Calculations on tetragonal CaInBi₂ (space group P4/mmm, tetragonal) with r2SCAN+rVV10 yield a resistivity times mean free path along worst axis of 18.9 ×10⁻¹⁶ Ω m². Calculations on tetragonal MgCoAl₅ (space group P4/mmm, tetragonal) with r2SCAN meta-GGA yield a resistivity times mean free path along worst axis of 15.2 ×10⁻¹⁶ Ω m². Calculations on Sr2LaMg (space group P4mm) with r2SCAN meta-GGA yield a resistivity times mean free path along worst axis of 164 ×10⁻¹⁶ Ω m² and a spin polarisation of current of -16 %. Calculations on monoclinic Sn₄SbAsSe₂ (space group P2/m, monoclinic) with r2SCAN+rVV10 yield a resistivity times mean free path along worst axis of 13.1 ×10⁻¹⁶ Ω m².